isolated neutral V–Cu diatomic system, lowest state found, V(r)/(Z_1Z_2e²/4πε_0r) by scalar-relativistic r2SCAN (remark: not checked against measurements; r2SCAN's free V atom has a configuration that isn't the lowest in CCSD(T)) -> interatomic screening function at 1.4 Å separation 0.00141, interatomic screening function at 1.5 Å separation 0.000885, interatomic screening function at 1.6 Å separation 0.000517, interatomic screening function at 1.8 Å separation 1.12e-05, interatomic screening function at 2 Å separation -0.000271
isolated neutral Li–Ti diatomic system, lowest state found, V(r)/(Z_1Z_2e²/4πε_0r) by scalar-relativistic r2SCAN (remark: not checked against measurements) -> interatomic screening function at 0.3 Å separation 0.217, interatomic screening function at 0.35 Å separation 0.175, interatomic screening function at 0.4 Å separation 0.142, interatomic screening function at 0.45 Å separation 0.117
isolated neutral Se–Pb diatomic system, lowest state found, V(r)/(Z_1Z_2e²/4πε_0r) by scalar-relativistic r2SCAN (remark: not checked against measurements) -> interatomic screening function at 0.35 Å separation 0.0834, interatomic screening function at 0.4 Å separation 0.0659, interatomic screening function at 0.45 Å separation 0.0523, interatomic screening function at 0.5 Å separation 0.0414, interatomic screening function at 0.6 Å separation 0.0267, interatomic screening function at 0.7 Å separation 0.0181
isolated neutral B–Cu diatomic system, lowest state found, V(r)/(Z_1Z_2e²/4πε_0r) by scalar-relativistic r2SCAN (remark: not checked against measurements) -> interatomic screening function at 0.35 Å separation 0.137, interatomic screening function at 0.4 Å separation 0.112, interatomic screening function at 0.45 Å separation 0.0924, interatomic screening function at 0.5 Å separation 0.0753, interatomic screening function at 0.6 Å separation 0.0486, interatomic screening function at 0.7 Å separation 0.0310
an isolated pair of neutral Sc and Mo atoms, lowest electronic state found, the interaction energy over the bare nuclei's repulsion by scalar-relativistic r2SCAN (remark: not checked against measurements) -> interatomic screening function at 0.6 Å separation 0.0414, interatomic screening function at 0.7 Å separation 0.0287, interatomic screening function at 0.8 Å separation 0.0192, interatomic screening function at 0.9 Å separation 0.0128, interatomic screening function at 1 Å separation 0.00874, interatomic screening function at 1.1 Å separation 0.00594
isolated neutral Co–Pd diatomic system, lowest state found, V(r)/(Z_1Z_2e²/4πε_0r) by scalar-relativistic r2SCAN (remark: not checked against measurements; r2SCAN's free Co atom has a configuration that isn't the lowest in CCSD(T)) -> interatomic screening function at 1.5 Å separation 0.000761, interatomic screening function at 1.6 Å separation 0.000409, interatomic screening function at 1.8 Å separation -2.31e-05, interatomic screening function at 2 Å separation -0.000225
isolated neutral Ti–Fe diatomic system, lowest state found, V(r)/(Z_1Z_2e²/4πε_0r) by scalar-relativistic r2SCAN (remark: not checked against measurements) -> interatomic screening function at 0.5 Å separation 0.0635, interatomic screening function at 0.6 Å separation 0.0385, interatomic screening function at 0.7 Å separation 0.0235
isolated neutral Sb–Xe diatomic system, lowest state found, V(r)/(Z_1Z_2e²/4πε_0r) by scalar-relativistic r2SCAN (remark: not checked against measurements) -> interatomic screening function at 0.8 Å separation 0.0159, interatomic screening function at 0.9 Å separation 0.0115, interatomic screening function at 1 Å separation 0.00825, interatomic screening function at 1.1 Å separation 0.00600, interatomic screening function at 1.2 Å separation 0.00445, interatomic screening function at 1.3 Å separation 0.00336
isolated neutral Cu–Ge diatomic system, lowest state found, V(r)/(Z_1Z_2e²/4πε_0r) by scalar-relativistic r2SCAN (remark: not checked against measurements) -> interatomic screening function at 0.6 Å separation 0.0361, interatomic screening function at 0.7 Å separation 0.0244, interatomic screening function at 0.8 Å separation 0.0166, interatomic screening function at 0.9 Å separation 0.0111, interatomic screening function at 1 Å separation 0.00724, interatomic screening function at 1.1 Å separation 0.00472
an isolated pair of neutral C and Ca atoms, lowest electronic state found, the interaction energy over the bare nuclei's repulsion by scalar-relativistic r2SCAN (remark: not checked against measurements) -> interatomic screening function at 0.8 Å separation 0.0306, interatomic screening function at 0.9 Å separation 0.0196, interatomic screening function at 1 Å separation 0.0126, interatomic screening function at 1.1 Å separation 0.00811, interatomic screening function at 1.2 Å separation 0.00525, interatomic screening function at 1.3 Å separation 0.00330
isolated Kr⁰–Kr⁰ atom pair, lowest state found, V(r)/(Z_1Z_2e²/4πε_0r) by scalar-relativistic r2SCAN (remark: this method missed its lab check on noble gases' repulsion below 80 eV) -> interatomic screening function at 3.5 Å separation 6.28e-06, interatomic screening function at 3.75 Å separation 6.78e-07
an isolated pair of neutral Na and Xe atoms, lowest electronic state found, the interaction energy over the bare nuclei's repulsion by scalar-relativistic r2SCAN (remark: not checked against measurements) -> interatomic screening function at 0.6 Å separation 0.0474, interatomic screening function at 0.7 Å separation 0.0346, interatomic screening function at 0.8 Å separation 0.0247, interatomic screening function at 0.9 Å separation 0.0175, interatomic screening function at 1 Å separation 0.0126, interatomic screening function at 1.1 Å separation 0.00937